First-principles data

SnCd8Mg7Si16P32 in P2, no. 3 by r²SCAN → m*e along the lightest axis 0.31 m_e, largest principal value of the conduction-band effective mass tensor 0.61 m_e, CB to CB+1 separation ΔE at the CBM k-point 0.43 eV, minimum interband spacing to the next-higher band over near-edge electron states 0.21 eV, absolute CBM offset between spin channels 0.00 eV, smallest principal effective mass of holes 0.39 m_e
MgP2 in P4_12_12, no. 92 by r²SCAN → m*e along the lightest axis 0.84 m_e, largest principal value of the conduction-band effective mass tensor 1.09 m_e, m*_DOS,e 1.44 m_e, CB to CB+1 separation ΔE at the CBM k-point 0.10 eV, minimum interband spacing to the next-higher band over near-edge electron states 0.03 eV, absolute CBM offset between spin channels 0.00 eV
Be4MgSe2S3 in Imm2, no. 44 by r²SCAN+rVV10 → m*e along the lightest axis 0.34 m_e, largest principal value of the conduction-band effective mass tensor 0.59 m_e, CB to CB+1 separation ΔE at the CBM k-point 1.02 eV, minimum interband spacing to the next-higher band over near-edge electron states 0.48 eV, absolute CBM offset between spin channels 0.00 eV, smallest principal effective mass of holes 0.22 m_e
BeMgTe2 in Pna2_1, no. 33 by r²SCAN+rVV10 → m*e along the lightest axis 0.23 m_e, largest principal value of the conduction-band effective mass tensor 0.83 m_e, CB to CB+1 separation ΔE at the CBM k-point 0.37 eV, minimum interband spacing to the next-higher band over near-edge electron states 0.00 eV, absolute CBM offset between spin channels 0.00 eV, smallest principal effective mass of holes 0.46 m_e
AgYGe2Se4 in Fmm2, no. 42 by r²SCAN → m*e along the lightest axis 0.09 m_e, largest principal value of the conduction-band effective mass tensor 0.41 m_e, CB to CB+1 separation ΔE at the CBM k-point 0.39 eV, minimum interband spacing to the next-higher band over near-edge electron states 0.15 eV, absolute CBM offset between spin channels 0.00 eV, smallest principal effective mass of holes 0.34 m_e